Simulation summary

crystal, case, theory, remark, result
surface step HCl* + O* → OH* + Cl* over Al/Ni-terminated NiAl(110), -, harmonic transition-state theory on optB88-vdW//rev-vdW-DF2, the same calculation in rev-vdW-DF2 missed its lab check on barriers; a lower minimum lies just before the saddle, log10 of the forward reaction rate per site in s⁻¹ at unit coverages and 200 °C 12.1; log10 of the forward reaction rate per site in s⁻¹ at unit coverages and 300 °C 12.0; log10 of the forward reaction rate per site in s⁻¹ at unit coverages and 400 °C 11.9
elementary step SiHN(CH3)2* + * → SiN(CH3)2* + H* on Mo(111), -, harmonic transition-state theory on RPBE//rev-vdW-DF2, -, "log10 k_f(200 °C) in s⁻¹ 11.6; log10 k_f(300 °C) in s⁻¹ 11.9; log10 k_f(400 °C) in s⁻¹ 12.1; log10 of the reverse rate constant in s⁻¹ at 300 °C, per site at unit coverages 8.6"
reaction TiCl* → Ti* + Cl* on Si-terminated TiSi(210) (axes b < c < a), -, harmonic transition-state theory on optB88-vdW//rev-vdW-DF2, the same calculation in rev-vdW-DF2 missed its lab check on barriers; the saddle has no imaginary mode on a rigid slab, log10 k_f(200 °C) in s⁻¹ 2.3; log10 k_f(300 °C) in s⁻¹ 4.3; log10 k_f(400 °C) in s⁻¹ 5.7
the reaction CH3CH2C* → CH3CHC* + H* on Si-terminated ZrSi2(021) (axes c < a < b), -, harmonic transition-state theory on rev-vdW-DF2, this method missed its lab check on barriers, "log10 k_f(200 °C) in s⁻¹ 5.5; log10 k_f(300 °C) in s⁻¹ 6.7; log10 k_f(400 °C) in s⁻¹ 7.6; log10 of the reverse rate constant in s⁻¹ at 300 °C, per site at unit coverages 6.8"
the reaction Al(CH3CH(CH2)CH3)F* → AlF* + CH3CH(CH2)CH3* on Al/Rh-terminated RhAl(110), -, harmonic transition-state theory on rev-vdW-DF2, this method missed its lab check on barriers, "log10 k_f(200 °C) in s⁻¹ 7.5; log10 k_f(300 °C) in s⁻¹ 8.4; log10 k_f(400 °C) in s⁻¹ 9.0; log10 of the reverse rate constant in s⁻¹ at 300 °C, per site at unit coverages 8.9"
reaction BC* → B* + C* on Al/Ir-terminated IrAl(110), -, harmonic transition-state theory on RPBE//rev-vdW-DF2, -, "log10 k_f(200 °C) in s⁻¹ -1.5; log10 k_f(300 °C) in s⁻¹ 1.1; log10 k_f(400 °C) in s⁻¹ 2.9; log10 of the reverse rate constant in s⁻¹ at 300 °C, per site at unit coverages 3.0"
the reaction SiH3CH3* → SiH2CH3* + H* on Si-terminated tetragonal MoSi2(112), -, harmonic transition-state theory on r²SCAN+rVV10//rev-vdW-DF2, the same calculation in rev-vdW-DF2 missed its lab check on barriers, "log10 k_f(200 °C) in s⁻¹ 8.4; log10 k_f(300 °C) in s⁻¹ 9.0; log10 k_f(400 °C) in s⁻¹ 9.3; log10 of the reverse rate constant in s⁻¹ at 300 °C, per site at unit coverages -0.8; log10 γ at 300 °C, γ = reaction probability per gas-surface collision -3.2"
surface reaction HI(ads) → H(ads) + I(ads) on Si-terminated Mo3Si(110), -, harmonic transition-state theory on rev-vdW-DF2, this method missed its lab check on barriers, "log10 k_f(200 °C) in s⁻¹ 12.2; log10 k_f(300 °C) in s⁻¹ 12.3; log10 k_f(400 °C) in s⁻¹ 12.4; log10 of the reverse rate constant in s⁻¹ at 300 °C, per site at unit coverages 4.5; log10 γ at 300 °C, γ = reaction probability per gas-surface collision 0.0"
conversion of Al(CH3CH(CH2)CH3)2 and TaI5 into Al(CH3CH(CH2)CH3)2I and TaI4 (all adsorbed) on the aluminum-terminated (110) face of Al3Ta, -, harmonic transition-state theory on optB88-vdW//rev-vdW-DF2, "the same calculation in rev-vdW-DF2 missed its lab check on barriers; close to its periodic image, so may depend on the cell's size; a lower minimum lies just before the saddle", log10 of the forward reaction rate per site in s⁻¹ at unit coverages and 200 °C 13.0; log10 of the forward reaction rate per site in s⁻¹ at unit coverages and 300 °C 13.1; log10 of the forward reaction rate per site in s⁻¹ at unit coverages and 400 °C 12.9
the reaction SiFI* → SiF* + I* on Si-terminated C49-TiSi2(021) (axes a < c < b), -, harmonic transition-state theory on r²SCAN+rVV10//rev-vdW-DF2, "the same calculation in rev-vdW-DF2 missed its lab check on barriers; the saddle has no imaginary mode on a rigid slab; the surface itself rearranges; the barrier may be too low, as DFT didn't follow the whole path", "log10 k_f(200 °C) in s⁻¹ 11.1; log10 k_f(300 °C) in s⁻¹ 11.4; log10 k_f(400 °C) in s⁻¹ 11.6; log10 of the reverse rate constant in s⁻¹ at 300 °C, per site at unit coverages 4.4"
CH2OH* dissociation to CH2* + OH* on β-Mo2N(001) (Mo/N termination), -, harmonic transition-state theory on rev-vdW-DF2, this method missed its lab check on barriers; the program warned about an electronic state, log10 k_f(200 °C) in s⁻¹ 8.6; log10 k_f(300 °C) in s⁻¹ 9.3; log10 k_f(400 °C) in s⁻¹ 9.9
"RhI* → Rh* + I* dissociation on Si-terminated RhSi(011) (MnP type, axes b < a < c)", -, harmonic transition-state theory on rev-vdW-DF2, this method missed its lab check on barriers, "log10 k_f(200 °C) in s⁻¹ 6.6; log10 k_f(300 °C) in s⁻¹ 7.6; log10 k_f(400 °C) in s⁻¹ 8.3; log10 of the reverse rate constant in s⁻¹ at 300 °C, per site at unit coverages 12.6"
Al(CH3)3(a) → Al(CH3)2(a) + CH3(a) on the nickel (111) surface, -, harmonic transition-state theory on rev-vdW-DF2, "this method missed its lab check on barriers; it probably has a faster way to split; no saddle, as the path falls straight to the products", "log10 k_f(200 °C) in s⁻¹ 12.9; log10 k_f(300 °C) in s⁻¹ 12.8; log10 k_f(400 °C) in s⁻¹ 12.6; log10 of the reverse rate constant in s⁻¹ at 300 °C, per site at unit coverages 8.9; log10 γ at 300 °C, γ = reaction probability per gas-surface collision 0.0"
"surface reaction ScBr(ads) + H(ads) → Sc(ads) + HBr(ads) on Al3Sc(111), Al/Sc-terminated", -, harmonic transition-state theory on optB88-vdW//rev-vdW-DF2, "the same calculation in rev-vdW-DF2 missed its lab check on barriers; no saddle, and the path may rise further", "log10 of the forward reaction rate per site in s⁻¹ at unit coverages and 200 °C -18.6; log10 of the forward reaction rate per site in s⁻¹ at unit coverages and 300 °C -12.8; log10 of the forward reaction rate per site in s⁻¹ at unit coverages and 400 °C -8.8; log10 of the reverse rate constant in s⁻¹ at 300 °C, per site at unit coverages 11.4"
elementary step CH3CHCO* + * → CH2CHCO* + H* on Co(0001), -, harmonic transition-state theory on optB88-vdW//rev-vdW-DF2, the same calculation in rev-vdW-DF2 missed its lab check on barriers, "log10 k_f(200 °C) in s⁻¹ 7.1; log10 k_f(300 °C) in s⁻¹ 8.1; log10 k_f(400 °C) in s⁻¹ 8.8; log10 of the reverse rate constant in s⁻¹ at 300 °C, per site at unit coverages 6.0; log10 γ at 300 °C, γ = reaction probability per gas-surface collision 0.0"
step from cyclo[C(CCH)CHCH(O)CHCH]* and O* (initial state) to cyclo[C(CC)CHCH(O)CHCH]* and OH* (final state) on the Ru(10-11) facet, -, harmonic transition-state theory on rev-vdW-DF2, this method missed its lab check on barriers, "log10 of the forward reaction rate per site in s⁻¹ at unit coverages and 200 °C -3.4; log10 of the forward reaction rate per site in s⁻¹ at unit coverages and 300 °C -0.5; log10 of the forward reaction rate per site in s⁻¹ at unit coverages and 400 °C 1.6; log10 of the reverse rate constant in s⁻¹ at 300 °C, per site at unit coverages 3.5"
fragmentation of adsorbed SiH2N(CH3)2 into N(CH3)2 and SiH2 adspecies on Si-terminated NbSi2(10-12), -, harmonic transition-state theory on RPBE//rev-vdW-DF2, "the barrier may be too low, as DFT didn't follow the whole path", "log10 k_f(200 °C) in s⁻¹ 8.0; log10 k_f(300 °C) in s⁻¹ 8.9; log10 k_f(400 °C) in s⁻¹ 9.5; log10 of the reverse rate constant in s⁻¹ at 300 °C, per site at unit coverages 7.7"
the reaction C2H2* → 2 CH* on Ir(111) precovered with 3.9 C per nm², 1.03 nm² cell, harmonic transition-state theory on optB88-vdW//rev-vdW-DF2, "the same calculation in rev-vdW-DF2 missed its lab check on clean surfaces' barriers; the search may have missed a lower arrangement of the layer; the barrier may be far too high, as the top wasn't joined to the reactant; no saddle, as the path falls straight to the products", "log10 k_f(200 °C) in s⁻¹ 3.9; log10 k_f(300 °C) in s⁻¹ 5.5; log10 k_f(400 °C) in s⁻¹ 6.6; log10 of the reverse rate constant in s⁻¹ at 300 °C, per site at unit coverages 3.4"
TiI4* ⟶ TiI3* + I* at the Al-terminated (110) facet of γ-phase TiAl, -, harmonic transition-state theory on rev-vdW-DF2, "this method missed its lab check on barriers; an adsorbed state has a lower form, perhaps behind a barrier; DFT didn't follow the whole path", log10 k_f(200 °C) in s⁻¹ 10.5; log10 k_f(300 °C) in s⁻¹ 10.8; log10 k_f(400 °C) in s⁻¹ 10.9
surface reaction MoH(ads) → Mo(ads) + H(ads) on Si-terminated Mo5Si3(110), -, harmonic transition-state theory on RPBE//rev-vdW-DF2, the saddle has no imaginary mode on a rigid slab; DFT didn't follow the whole path, log10 k_f(200 °C) in s⁻¹ 12.4; log10 k_f(300 °C) in s⁻¹ 12.5; log10 k_f(400 °C) in s⁻¹ 12.7
reaction RhO(Cp)* → RhO* + (Cp)* on Rh(111), -, harmonic transition-state theory on optB88-vdW//rev-vdW-DF2, the same calculation in rev-vdW-DF2 missed its lab check on barriers; DFT didn't follow the whole path, "log10 k_f(200 °C) in s⁻¹ 3.7; log10 k_f(300 °C) in s⁻¹ 5.2; log10 k_f(400 °C) in s⁻¹ 6.3; log10 of the reverse rate constant in s⁻¹ at 300 °C, per site at unit coverages 6.9"
reaction Ti(CH3CH(CH3)OH)(CH3CH(CH3)O)3(NH)* → Ti(CH3CH(CH3)O)3(NH)* + CH3CH(CH3)OH* on N/Ti-terminated TiN(100), -, harmonic transition-state theory on rev-vdW-DF2, this method missed its lab check on barriers, "log10 k_f(200 °C) in s⁻¹ 8.7; log10 k_f(300 °C) in s⁻¹ 9.5; log10 k_f(400 °C) in s⁻¹ 10.0; log10 of the reverse rate constant in s⁻¹ at 300 °C, per site at unit coverages 7.7"
reaction Al(dmap)Cl2* → Al(dmap)Cl* + Cl* on Al-terminated θ-CuAl2(001), dmap: 1-dimethylamino-2-propoxide, harmonic transition-state theory on rev-vdW-DF2, this method missed its lab check on barriers, "log10 k_f(200 °C) in s⁻¹ 8.9; log10 k_f(300 °C) in s⁻¹ 9.6; log10 k_f(400 °C) in s⁻¹ 10.0; log10 of the reverse rate constant in s⁻¹ at 300 °C, per site at unit coverages 9.7; log10 γ at 300 °C, γ = reaction probability per gas-surface collision 0.0"
reaction Pt(MeCp)* → Pt(cyclo[C(CH2)CHCHCHCH])* + H* on Si-terminated PtSi(011) (axes b < a < c), -, harmonic transition-state theory on RPBE//rev-vdW-DF2, -, "log10 k_f(200 °C) in s⁻¹ 6.9; log10 k_f(300 °C) in s⁻¹ 7.9; log10 k_f(400 °C) in s⁻¹ 8.5; log10 of the reverse rate constant in s⁻¹ at 300 °C, per site at unit coverages 1.1"
reaction Co(tmeda)Cl2* → Co(CH3N(CH3)CH2CHN(CH3)CH3)Cl2* + H* on Si-terminated CoSi2(111), tmeda: tetramethylethylenediamine, harmonic transition-state theory on r²SCAN+rVV10//rev-vdW-DF2, "the same calculation in rev-vdW-DF2 missed its lab check on barriers; the path may rise further; the barrier may be too low, as DFT didn't follow the whole path; only an estimate, as no saddle converged", "log10 k_f(200 °C) in s⁻¹ -8.0; log10 k_f(300 °C) in s⁻¹ -4.7; log10 k_f(400 °C) in s⁻¹ -2.5; log10 γ at 300 °C, γ = reaction probability per gas-surface collision -6.5"
reaction Al(acac)Cl* → Al(acac)* + Cl* on Al-terminated RuAl(100), acac: acetylacetonate, harmonic transition-state theory on rev-vdW-DF2, this method missed its lab check on barriers; the saddle has no imaginary mode on a rigid slab, "log10 k_f(200 °C) in s⁻¹ 5.2; log10 k_f(300 °C) in s⁻¹ 6.5; log10 k_f(400 °C) in s⁻¹ 7.5; log10 of the reverse rate constant in s⁻¹ at 300 °C, per site at unit coverages 10.3"
elementary step CCCH2O* + * → CH2CC* + O* on Cu(111), -, harmonic transition-state theory on optB88-vdW//rev-vdW-DF2, the same calculation in rev-vdW-DF2 missed its lab check on barriers, "log10 k_f(200 °C) in s⁻¹ 5.8; log10 k_f(300 °C) in s⁻¹ 7.1; log10 k_f(400 °C) in s⁻¹ 8.1; log10 of the reverse rate constant in s⁻¹ at 300 °C, per site at unit coverages 8.7"
conversion of Al(N(CH3)2)3 and TiCl4 into Al(N(CH3)2)3Cl and TiCl3 (all adsorbed) on the aluminum-terminated (110) face of Al3Ti, -, harmonic transition-state theory on rev-vdW-DF2, this method missed its lab check on barriers, "log10 of the forward reaction rate per site in s⁻¹ at unit coverages and 200 °C -0.2; log10 of the forward reaction rate per site in s⁻¹ at unit coverages and 300 °C 2.2; log10 of the forward reaction rate per site in s⁻¹ at unit coverages and 400 °C 3.9; log10 of the reverse rate constant in s⁻¹ at 300 °C, per site at unit coverages 7.7"
surface reaction CHNH2* → CHNH* + H* on the Ni-terminated δ-Ni2Si(100) surface (axes b < a < c), -, harmonic transition-state theory on optB88-vdW//rev-vdW-DF2, the same calculation in rev-vdW-DF2 missed its lab check on barriers, "log10 k_f(200 °C) in s⁻¹ 5.4; log10 k_f(300 °C) in s⁻¹ 6.8; log10 k_f(400 °C) in s⁻¹ 7.8; log10 of the reverse rate constant in s⁻¹ at 300 °C, per site at unit coverages 4.0"